Formula	Space group	Functional	Result
SnMnOCl2	Cmcm, No. 63	r²SCAN+U+rVV10	per-atom electron population of the occupied Mn(3d) states 5.2; centroid of the occupied Mn 3d PDOS (E_VBM = 0) -3.14 eV; per-atom electron population of the occupied Sn(5s) states 1.7; centroid of the occupied Sn 5s PDOS (E_VBM = 0) -4.20 eV; per-atom electron population of the occupied Sn(5p) states 1.2; centroid of the occupied Sn 5p PDOS (E_VBM = 0) -2.90 eV
Mo3Mn8Si8	Pnma	r2SCAN	per-atom electron population of the occupied Mo(4d) states 5.6; occupied Mo 4d band center relative to the Fermi level -2.92 eV; per-atom electron population of the occupied Mn(3d) states 5.9; occupied Mn 3d band center relative to the Fermi level -2.57 eV; per-atom electron population of the occupied Si(3p) states 3.0; occupied Si 3p band center relative to the Fermi level -4.30 eV
ZnAg2La	Cmcm, No. 63	r2SCAN	per-atom electron population of the occupied La(5d) states 2.4; occupied La 5d band center relative to the Fermi level -1.99 eV; per-atom electron population of the occupied La(4f) states 0.2; occupied La 4f band center relative to the Fermi level -1.61 eV; per-atom electron population of the occupied Ag(4d) states 9.8; occupied Ag 4d band center relative to the Fermi level -5.10 eV
ordered Hf0.5Ti0.5Ag2	P4/mmm, No. 123	r2SCAN	per-atom electron population of the occupied Hf(5d) states 3.2; occupied Hf 5d band center relative to the Fermi level -2.54 eV; per-atom electron population of the occupied Ti(3d) states 2.9; occupied Ti 3d band center relative to the Fermi level -1.63 eV; per-atom electron population of the occupied Ag(4d) states 9.7; occupied Ag 4d band center relative to the Fermi level -5.62 eV
In4AuPt	P4/mmm, No. 123	r2SCAN	per-atom electron population of the occupied In(5p) states 2.0; occupied In 5p band center relative to the Fermi level -3.58 eV
BaGa2SiSe6	P1	r²SCAN+rVV10	per-atom electron population of the occupied Ba(5p) states 6.0; centroid of the occupied Ba 5p PDOS (E_VBM = 0) -12.79 eV; per-atom electron population of the occupied Ga(4s) states 1.0; centroid of the occupied Ga 4s PDOS (E_VBM = 0) -6.95 eV; per-atom electron population of the occupied Ga(4p) states 1.8; per-atom electron population of the occupied Si(3p) states 2.3
Ag2SbTeS4	C2/c, No. 15	r2SCAN	per-atom electron population of the occupied Ag(4d) states 9.8; occupied Ag 4d band center relative to the Fermi level -3.80 eV; per-atom electron population of the occupied Sb(5s) states 1.9; occupied Sb 5s band center relative to the Fermi level -8.74 eV; per-atom electron population of the occupied Sb(5p) states 2.3; per-atom electron population of the occupied Te(5s) states 2.0
Sn2Pd4LaCa	P-6m2, No. 187	r2SCAN	per-atom electron population of the occupied Sn(5s) states 1.4; occupied Sn 5s band center relative to the Fermi level -7.78 eV; per-atom electron population of the occupied Sn(5p) states 2.9; occupied Sn 5p band center relative to the Fermi level -2.83 eV